Task: estimate the rVV10 result for chromium incorporated on the manganese sublattice (Cr_{Mn}) in Cl2 Mn2 S1 (C2/m) (1 in every 12 substituted).
Answer: net spin moment of the cell 1 μB and largest spin moment on one atom 4.322 μB

Task: estimate the LC-ωPBE result for a neutral chlorine vacancy (V_{Cl}) in Cl6 Cs1 Li1 Te1 (P312) (periodic cell with 27 atoms) (remark: doubtful).
Answer: theoretical widest gap near the Fermi level 6.924 eV

Task: estimate the TASK result for a sheet of GeI2 (P-3m1) (1 layer).
Answer: ionization potential 6.04 eV

Task: estimate the DFT (LDA) result for a (010)-oriented surface of Cs2 Pd1 S2 (Immm) (t_film = 18.4 Å).
Answer: ionization potential 3.71 eV

Q: What does DFT (PBEsol) give for the (101) surface of VMo4Ge3 (I4/mcm) (8.7 Å film)?
A: The surface energy is 2.09 J/m².

Q: What does DFT (LDA) give for a neutral chlorine vacancy (V_{Cl}) (site 3 of 3) in Cl3 Cr1 Rb1 (C2/c) (relative to the pure elements, supercell of 40 atoms) (remark: not the ground state; doubtful: it includes the strain energy of another functional's geometry)?
A: The formation energy is 3.57 eV.

Task: estimate the DFT (PBEsol) result for a slab cut parallel to the (110) plane of Ag1 Ti4 Zn1 (around 8 angstroms thick, outermost silver swapped out for lithium).
Answer: density of states within about 0.2 eV of the Fermi level 0.995 states/eV per atom, spin polarisation near the Fermi level 15.25 % and largest spin moment on one atom 0.894 μB

Q: What does DFT (PBEsol) give for Cd4 Mg2 S2 Se3 Te1 (C2)?
A: The energy of mixing from MgCd2SSe2 and MgCd2STe2 in the Immm structure is 6.096 meV/atom.

Task: estimate the DFT (r2SCAN) result for Al1 As4 Ga1 In2 (R3m).
Answer: lattice constant a 4.163 Å and lattice constant c 40.98 Å

Task: estimate the DFT (LDA) result for a (110)-oriented surface of Hf1 Ir2 Y1 (P4/mmm) (t_film = 9.1 Å) (remark: doubtful: it includes the strain energy of another functional's geometry).
Answer: surface energy 1.93 J/m²

Q: What does DFT (r2SCAN) give for a neutral tungsten vacancy (V_{W}) (site 3 of 3) in Ta1 W7 (P-4m2) (periodic cell with 32 atoms)?
A: The mean outward shift of the defect site's first shell of neighbours is -0.011 Å and the largest shift of a host atom is 0.065 Å.

Task: estimate the DFT (r2SCAN) result for a neutral copper vacancy (V_{Cu}) (next to 8 Cu, 2 Pd and 2 Pt) in Cu6 Pd1 Pt1 (P4/mmm) (relative to the pure elements, supercell of 32 atoms).
Answer: formation energy 1.30 eV

Q: What does DFT (LDA) give for a (100)-oriented surface of Ni1 P1 Sc1 (Pnma) (t_film = 6.3 Å)?
A: The work function is 4.34 eV.

In experiments on SnS2 (P-3m1), the band gap is 2.17 eV.
Task: estimate the DFT (LDA) result for 2H-SnS2 (P-3m1).
Answer: theoretical widest gap near the Fermi level 1.148 eV and theoretical gap between filled and empty levels 1.148 eV

Q: What does DFT (PBEsol) give for a (110)-oriented surface of Ir1 Pt8 (I4/mmm) (t_film = 5.9 Å)?
A: The work function is 5.76 eV.

Q: What does PET-OMAD-S (machine-learned potential) give for gold incorporated on the silicon sublattice (Au_{Si}) in B20 NiSi (P2_13) (1 in every 16 substituted)?
A: The substitution energy is -0.29 eV.